Task: estimate the r2SCAN+rVV10 result for delafossite AgScO₂ in R-3m.
Answer: elastic shear modulus 38 GPa and Young's modulus 106 GPa

Task: estimate the DFT (r2SCAN) result for orthorhombic Sr₄FeIrO₈ in Cmmm.
Answer: elastic shear modulus 58 GPa and Young's modulus 150 GPa

Q: What does r2SCAN+rVV10 give for orthorhombic SrLa₂Al₂O₇ in Cmmm?
A: The elastic shear modulus is 109 GPa and the Young's modulus is 274 GPa.
Measurements on SrLa2Al2O7 (I4/mmm) find a shear modulus of 100 GPa.

Task: estimate the DFT (r2SCAN) result for gudmundite (FeSbS).
Answer: elastic shear modulus 105 GPa and Young's modulus 247 GPa